Computed values

At the PBEsol on HSE06 geometries level, a Cu_Si center in 4H-carborundum (4H polytype, charge 0, spin 3/2, on the hexagonal site of Si, about C3v symmetry, nucleus: C with 4 Si at 1.88 to 1.89 Å, 4.76 Å from the atom with the most spin, mean of 6 alike) shows a ¹³C Fermi contact term a of 3.05 MHz, a dipolar part of the ¹³C hyperfine interaction, (A∥ − A_iso)/2 of 1.63 MHz and a site spin magnetisation (Voronoi-cell integration) of 0.045 electrons.